Computed values

Task: estimate the AK13 result for monoclinic SbAlBr6 in C2/m (remark: doubtful).
Answer: conduction-band effective mass 6.92 m₀

Task: estimate the DFT (PBEsol) result for TlGaO2 in Ima2.
Answer: conduction-band effective mass 0.47 m₀

Task: estimate the r2SCAN meta-GGA result for orthorhombic WGeO4 in Pnna (+2% biaxial (001) strain at constant perpendicular cell length).
Answer: conduction-band effective mass 1.57 m₀

Q: What does LDA+SOC give for HfTiS4 in I-4?
A: The conduction-band effective mass is 1.23 m₀.